Calculated properties

[vdW-DF-cx] monoclinic iron nickel bromide FeNiBr4 [C2/m, monoclinic]: net spin moment = 1.0 Bohr magnetons per atom